Calculated properties

gaseous Fe(PF3)3 / PBE0-D3(BJ) / Fe-P distance (centre to ligand) 2.117 Å / intrinsic atomic orbital charge on the central Fe 0.20 e / Bader charge on the central Fe 0.35 e